Computed values

PBEsol predicts that cubic SnCu3 (Pm-3m, No. 221) has an electron-phonon coupling parameter of 0.286 and an electronic MFP λ_e (T = 300 K) of 15.29 nm.
r2SCAN gives orthorhombic NiPtRu2 (Cmmm, No. 65) (+1.6% biaxial strain parallel to (100)) an electron-phonon coupling parameter of 0.728 and an electronic MFP λ_e (T = 300 K) of 3.027 nm.
r2SCAN predicts that Pt7Ag (Fm-3m) has an electron-phonon coupling parameter of 0.502 and an electronic MFP λ_e (T = 300 K) of 5.732 nm.
PBEsol predicts that cubic CuRu7 (Fm-3m, No. 225) has an electron-phonon coupling parameter of 0.928 and an electronic MFP λ_e (T = 300 K) of 2.636 nm.
PBEsol predicts that Pd has an electron-phonon coupling parameter of 0.328 and an electronic MFP λ_e (T = 300 K) of 7.691 nm.
r2SCAN predicts that monoclinic Mo2SiGe3 (Cm, No. 8) (remark: doubtful) has an electron-phonon coupling parameter of 0.094 and an electronic MFP λ_e (T = 300 K) of 28.73 nm.
r2SCAN predicts that monoclinic WTaGe2Si2 (C2/m, No. 12) has an electron-phonon coupling parameter of 0.252 and an electronic MFP λ_e (T = 300 K) of 11.97 nm.
PBEsol gives cubic AgPtMg2 (Fm-3m, No. 225) an electron-phonon coupling parameter of 0.246 and an electronic MFP λ_e (T = 300 K) of 21.90 nm.
PBEsol predicts that Mo2WAl (Fm-3m) (on the lattice of Ti2WAl) has an electron-phonon coupling parameter of 0.582 and an electronic MFP λ_e (T = 300 K) of 3.982 nm.
PBEsol predicts that cubic AlPtW6 (Pm-3, No. 200) (cell parameters taken from Nb6PtAl) has an electron-phonon coupling parameter of 0.349 and an electronic MFP λ_e (T = 300 K) of 4.696 nm.
r2SCAN gives cubic Zr4O (Pm-3m, No. 221) an electron-phonon coupling parameter of 0.418 and an electronic MFP λ_e (T = 300 K) of 5.831 nm.
r2SCAN gives cubic InAg4Sr (F-43m, No. 216) (cell parameters taken from SrPt4In) an electron-phonon coupling parameter of 0.369 and an electronic MFP λ_e (T = 300 K) of 8.075 nm.
r2SCAN gives monoclinic Ni2BaSi2 (C2/m, No. 12) an electron-phonon coupling parameter of 0.260 and an electronic MFP λ_e (T = 300 K) of 8.242 nm.
PBEsol predicts that orthorhombic CuMo2Nb (Ama2, No. 40) (remark: doubtful) has an electron-phonon coupling parameter of 1.905 and an electronic MFP λ_e (T = 300 K) of 0.861 nm.
PBEsol predicts that monoclinic WVGe2Si2 (C2/m, No. 12) (cell parameters taken from TaWGe2Si2) has an electron-phonon coupling parameter of 0.224 and an electronic MFP λ_e (T = 300 K) of 8.926 nm.
PBEsol predicts that MoW2 (Cmme) has an electron-phonon coupling parameter of 0.329 and an electronic MFP λ_e (T = 300 K) of 14.34 nm.
PBEsol predicts that orthorhombic Ti3WTa2 (Amm2, No. 38) (cell parameters taken from Ta2WMo3) has an electron-phonon coupling parameter of 1.194 and an electronic MFP λ_e (T = 300 K) of 1.727 nm.
r2SCAN predicts that orthorhombic WTa (Pmm2, No. 25) has an electron-phonon coupling parameter of 0.982 and an electronic MFP λ_e (T = 300 K) of 1.991 nm.
r2SCAN predicts that orthorhombic IrSr2Ge (Amm2, No. 38) has an electron-phonon coupling parameter of 0.327 and an electronic MFP λ_e (T = 300 K) of 6.776 nm.
r2SCAN predicts that AuCu3-type Pd3Y has an electron-phonon coupling parameter of 0.116 and an electronic MFP λ_e (T = 300 K) of 25.95 nm.
PBEsol predicts that cubic V4NbZr (F-43m, No. 216) (cell parameters taken from TaNbV4) (remark: doubtful) has an electron-phonon coupling parameter of 0.926 and an electronic MFP λ_e (T = 300 K) of 1.302 nm.
r2SCAN predicts that orthorhombic W4TaTi (Cmmm, No. 65) has an electron-phonon coupling parameter of 0.373 and an electronic MFP λ_e (T = 300 K) of 10.68 nm.
r2SCAN predicts that hexagonal Au5Ti (P-62m, No. 189) (remark: doubtful) has an electron-phonon coupling parameter of 0.503.
r2SCAN predicts that monoclinic In3MgSr2 (Cm, No. 8) has an electron-phonon coupling parameter of 0.299 and an electronic MFP λ_e (T = 300 K) of 8.220 nm.
PBEsol gives Cu (under uniaxial strain of +1% in the [110] direction) an electron-phonon coupling parameter of 0.121 and an electronic MFP λ_e (T = 300 K) of 40.59 nm. Measurements on unstrained Cu (Fm-3m) find an electron–phonon coupling constant of 0.08 (femtosecond pump-probe reflectivity).
r2SCAN gives Ti3GaAl2 (Cmmm) an electron-phonon coupling parameter of 0.366 and an electronic MFP λ_e (T = 300 K) of 6.099 nm.
PBEsol gives Mg4LaY (F-43m) an electron-phonon coupling parameter of 0.701 and an electronic MFP λ_e (T = 300 K) of 2.624 nm.
PBEsol predicts that orthorhombic Ir2W (Cmcm, No. 63) has an electron-phonon coupling parameter of 0.351 and an electronic MFP λ_e (T = 300 K) of 7.562 nm.
PBEsol predicts that orthorhombic Ti2BaN3 (Immm, No. 71) (cell parameters taken from CaTi2N3) has an electron-phonon coupling parameter of 0.270 and an electronic MFP λ_e (T = 300 K) of 9.640 nm.
r2SCAN predicts that orthorhombic Ti3HfN4 (Pmm2, No. 25) has an electron-phonon coupling parameter of 0.481 and an electronic MFP λ_e (T = 300 K) of 5.889 nm.
PBEsol gives TaPd2 (Immm) an electron-phonon coupling parameter of 0.440 and an electronic MFP λ_e (T = 300 K) of 8.222 nm.
PBEsol gives orthorhombic Ga2AgCaSi (Imm2, No. 44) (cell parameters taken from CaCuGa2Si) an electron-phonon coupling parameter of 0.239 and an electronic MFP λ_e (T = 300 K) of 18.41 nm.